When an O atom (neighbours Ga at 1.84 Å (which has 4 O), Ga at 1.88 Å (4 O), Ga at 1.98 Å (5 O), In at 2.53 Å (6 O); 2.4 Å from the defect) at an O vacancy (charge +2; the missing O was bonded to 1 In, 2 Ga and 1 Zn; nearest metals In at 2.1 Å, Zn at 2.3 Å, Ga at 2.4 Å, Ga at 2.4 Å and In at 2.8 Å) in amorphous In-Ga-Zn oxide (In:Ga:Zn = 1:3:2) (1 eV broadening, energy scale calibrated to ZnO's measured peak) is calculated with r²SCAN with a full core hole (remark: such values missed their lab check; a learned potential made the glass), the O K-edge absorption onset at a cross section of 0.25 Mb is 533.18 eV, the center of mass of the O K-edge XAS spectrum between 528 and 548 eV is 539.01 eV, the location of the 1st of 3 maxima in the O K-edge absorption cross-section is 535.1 eV, the O K-edge absorption peak energy (2nd of 3 peaks) is 538.1 eV and the O K-edge absorption peak energy (3rd of 3 peaks) is 542.7 eV.

We ran LAK ΔSCF on r²SCAN geometries on the O atom (of those within 4 Å) whose 1s level changes most at an O vacancy (charge +2) in amorphous In-Ga-Zn-O (In:Ga:Zn = 1:2:1) (remark: not checked against measurements; a learned potential made the glass; some sites aren't minima in HSE06; some sites include a lasting rearrangement of the glass) and found that its 1σ scatter in ΔEB(O 1s) over 34 sites is 0.43 eV.